We ran r²SCAN+rVV10 on perovskite-type CaTiO3 in which strontium replaces 1 of the calcium atoms and hafnium replaces 1 of the titanium atoms in 8 formula units (one special quasirandom structure, stress-free, space group P1, pseudo-cubic axes ordered a ≤ b ≤ c) (remark: not checked against measurements) and found that its cell parameter a is 3.837 Å, its b-axis length is 3.849 Å, its length of lattice vector c is 3.852 Å and its volume per f.u. is 56.88 Å³.
We ran PBEsol on wurtzite ZnO with Na on 25% of the cation sites and Al on 25% of the cation sites (stress-free, one quasi-random Zn24Na12Al12O48 cell) (remark: not checked against measurements) and found that its unit-cell parameter a is 3.280 Å and its unit-cell dimension along the c axis is 5.184 Å.